Calculated properties

Task: estimate the r2SCAN+rVV10 with HSE06 band edges result for the Pd(100)/monoclinic Ga$_2$O$_3$(100) interface, fit 2 (remark: this method failed a lab check: a barrier's change between two metals on one substrate).
Answer: electron barrier 0.733 eV and hole barrier 3.43 eV
Experimentally, Pd on Ga2O3 (β) has a Schottky barrier for electrons of 1.27 eV (1.1e+17 carriers per cm³, n-type, e-beam evaporated contact, ideality factor 1.05, I-V).

Task: estimate the r2SCAN+rVV10 result for Pm-3m BaSnO3(100) on C2/c Li3TaO4(001).
Answer: work of separation 2.49 J/m², shortest distance across 2.06 Å and interface dipole -0.248 eV